Simulation summary

Compound  System  Method  Remark  Heaped or upright minus flat-lying energy difference [eV]
4-atom Ru cluster on α-cristobalite SiO2(101) at 4.9 Cl nm⁻²  not reacted with the substrate  r2SCAN+rVV10  this method missed its lab check; may include a change of the surface itself; rests on an intact structure that is metastable against reacting with the surface; the flat form may be barely stable, or a saddle; the flat form isn't level  -0.49
Zn 5-atom cluster on dimerized Si(100)-(2×1) carrying a single H on every dimer atom  not reacted with the substrate  PBEsol  the same calculation in r2SCAN+rVV10 missed its lab check  0.29